Within PBEsol, rhombohedral Ga2W [No. 166] is found to have a density of states within about 0.2 eV of the Fermi energy of 0.645 states/eV per atom, a Hill shear modulus of 46.56 GPa, an aggregate Young's modulus Y (VRH) of 126.5 GPa, an elastic stiffness constant C11 of 186.5 GPa, an elastic stiffness constant C12 of 126.2 GPa and an elastic stiffness constant C13 of 130.9 GPa.

AgSn2Te3 [Immm] (+3% uniaxial strain along [010], other dimensions held) was studied in PBEsol (remark: without LO-TO splitting), where its highest Γ-point phonon frequency equals 120 cm-1.